We ran r2SCAN ΔSCF on r2SCAN+rVV10 geometries on a surface Ti atom (bonded to 8 Si, and to F of the adsorbate; level with the adsorbate-free surface's top heavy atom) beside intact adsorbed SiF2 on bare C54-TiSi2(001) (coverage 0.64 per nm²) (remark: its lab check passed, but had no case like this; the thin slab distorts; the surface is metastable, as it has a lower form; its calibration, in a metal, may not carry over; a bond of the surface opens) and found that its Ti 2p3/2 core-level binding energy (CLBE, Fermi-level reference, aligned to one measured peak) is 454.03 eV. We ran optB88-vdW//rev-vdW-DF2 on the reaction Ir(MeCp)(cod)* + O* → Ir(cod)* + cyclo[C(CH3)(O)CHCHCHCH]* on Ir(111) precovered with 7.4 O per nm² (1.61 nm² cell, cod: 1,5-cyclooctadiene) (remark: the same calculation in rev-vdW-DF2 missed its lab check on clean surfaces' barriers; includes a transfer of charge that depends on the cell, and is probably overstated; the barrier may be too high, as the path starts above the reactants' lowest state; the path may rise further; only an estimate, as no saddle converged) and found that its activation energy E$_a$ (reference: reactants adsorbed separately) is 2.72 eV.